ordered AlSb0.5As0.5 (No. 115), Si interstitial defect, chemically ordered alloy by G₀W₀@r2SCAN + r2SCAN+rVV10 relaxation energies (remark: a lower state may be missing; spin-orbit coupling matters here, and is left out; not converged with the cell's size; not checked against measurements) => (2+/0) CTL above the VBM 1.00 eV
Ir atom dissolved interstitially in amorphous Sc2O3, energetically preferred site of each cell, arithmetic mean over cells by r2SCAN+rVV10 on r2SCAN geometries (remark: not checked against measurements; a learned potential made the glass) => (3+/2+) CTL above the VBM 1.74 eV, (2+/+) CTL above the VBM 1.82 eV, (+/−) CTL above the VBM 2.74 eV
beta-Ga2O3 (No. 12), complex of a H interstitial defect and O-site C, O site surrounded by 3 Ga atoms averaging 1.91 Å away, m_tot(q = +3) = 0 μB, m_tot(q = +2) = 1 μB, q = +3 not in its ground-state configuration by DD-r2SCAN (remark: it has rearranged away from the named sites; one charge is never the lowest (negative U); such values missed their lab check) => energy released on relaxing charge state +3 from the equilibrium geometry of charge state +2 to its own 1.72 eV, dimensionless Huang–Rhys coupling constant S for the defect relaxing in charge state +3 from its charge +2 geometry 47, ħω_eff, charge state q = +3, along the +3/+2 configuration coordinate 33 meV, energy released on relaxing charge state +2 from the equilibrium geometry of charge state +3 to its own 1.57 eV, dimensionless Huang–Rhys coupling constant S for the defect relaxing in charge state +2 from its charge +3 geometry 45, ħω_eff, charge state q = +2, along the +3/+2 configuration coordinate 31 meV
4H-SiC, Si-site Cd, 4H polytype, charge 0, spin 1, on the hexagonal site of Si, about Cs symmetry, nucleus: Si with 4 C at 1.84 to 1.89 Å, 1.84 Å from the atom with the most spin, mean of 2 alike by PBEsol on HSE06 geometries (remark: the isotropic part lacks core polarization) => ²⁹Si isotropic hf coupling (Axx + Ayy + Azz)/3 5.46 MHz, anisotropic HF interaction constant b for ²⁹Si (defined by A∥ = a + 2b) -0.25 MHz